DFT results

MACE-MPA-0+D3(BJ) (machine-learned potential) run on monoclinic BiSb3Se2Te4 in Cm, atomically thin sheet, layer count 2 finished: cleavage energy = 0.44 J m-2